FeNb6Sb2 in #189 by hybrid DFT (HSE06) → volume 17.9 Å³/atom
RuCo3 in P-6m2 by PET-OMat-S (machine-learned potential) → volume 11.7 Å³/atom